compound; space group; case; method; result
La6Pd9Au3Si2Sb10; P2; far pair; LDA; density of states within about 0.4 eV of the Fermi level 0.378 states/eV per atom
HfMn₂Ga₅; C2/m, monoclinic; -; HSE06; "density of states within about 0.4 eV of the Fermi level 0.268 states/eV per atom; spin polarisation near the Fermi level -9.10 %; largest spin moment on one atom 3.684 μB"
Y₆PSb₅; C2/m, monoclinic; -; PBEsol; density of states within about 0.4 eV of the Fermi level 0.180 states/eV per atom
Fe₂Co₃Pt₅; P4/mmm, tetragonal; -; WC; "density of states within about 0.4 eV of the Fermi level 1.063 states/eV per atom; spin polarisation near the Fermi level -48.83 %; largest spin moment on one atom 2.814 μB"